Computed values

Within DFT (r2SCAN), the neutral V_C defect (site 2 of 3) in C₃Hf₂N₃Ti₄ (space group C2, no. 5) (supercell of 36 atoms) is found to have a mean outward NN displacement Δr around the defect of 0.109 Å and a max. displacement of host atoms of 0.140 Å.
The neutral V_Al defect in ordered Al₀.₇₅In₀.₂₅ (space group R-3m, no. 166) ((111)-oriented, in-plane biaxial strain of -1.5%, supercell size 36 atoms) was studied in DFT-PBE, where its mean outward NN displacement Δr around the defect equals -0.052 Å and its max. displacement of host atoms equals 0.288 Å.
Within DFT-PBE, the neutral V_C defect (site 4 of 5) in ordered Sn₀.₂Si₀.₈C (space group P3m1, no. 156) (supercell of 30 atoms) is found to have a mean outward NN displacement Δr around the defect of 0.058 Å and a max. displacement of host atoms of 0.192 Å.
A neutral S vacancy (site 3 of 3) in WMo3S3Se5 (space group P3m1) (36-atom cell) was studied in PBE+D3(BJ), where its mean outward NN displacement Δr around the defect equals 0.009 Å and its max. displacement of host atoms equals 0.103 Å.
The neutral V_Se defect (site 1 of 3) in Se₅Ta₂ (space group Pbam, no. 55) (supercell of 28 atoms) was studied in DFT-PBEsol, where its mean outward NN displacement Δr around the defect equals 0.062 Å and its max. displacement of host atoms equals 0.808 Å.
The neutral V_Hg defect in mercury selenide (HgSe) (space group I-4m2, no. 119) ((001)-oriented, in-plane biaxial strain of -0.75%, supercell size 32 atoms) was studied in DFT-PBEsol, where its mean outward NN displacement Δr around the defect equals -0.274 Å and its max. displacement of host atoms equals 0.274 Å.
Within DFT-PBEsol, a neutral N vacancy (next to 5 Ti and 1 Zr) in ZrTi5N6 (space group C2/m) (36-atom cell) is found to have a mean outward NN displacement Δr around the defect of 0.089 Å and a max. displacement of host atoms of 0.111 Å.
The neutral V_As defect in rock-salt yttrium arsenide (space group Fm-3m, no. 225) (supercell of 32 atoms) was studied in DFT-PBEsol, where its mean outward NN displacement Δr around the defect equals 0.052 Å and its max. displacement of host atoms equals 0.052 Å.
The neutral V_Nb defect (site 2 of 3) in ordered Ta₀.₂₅Nb₀.₇₅N (space group Pmm2, no. 25) (supercell of 32 atoms) was studied in DFT-PBEsol, where its mean outward NN displacement Δr around the defect equals 0.069 Å and its max. displacement of host atoms equals 0.094 Å.
The neutral V_S defect (site 7 of 8) in MoNbS₈W₂ (space group P3m1, no. 156) (supercell of 36 atoms) was studied in r2SCAN+D3(BJ), where its mean outward NN displacement Δr around the defect equals 0.007 Å and its max. displacement of host atoms equals 0.087 Å.
Within DFT-PBE, the neutral V_B defect (site 2 of 6) in B₄NbW (space group P-6m2, no. 187) (supercell of 48 atoms) is found to have a mean outward NN displacement Δr around the defect of 0.109 Å and a max. displacement of host atoms of 0.109 Å.
The neutral In_Ga defect in ordered In₀.₇₅Ga₀.₂₅P₀.₂₅Sb₀.₇₅ (space group Amm2, no. 38) (supercell of 32 atoms) was studied in DFT (r2SCAN), where its mean outward NN displacement Δr around the defect equals 0.134 Å and its max. displacement of host atoms equals 0.145 Å.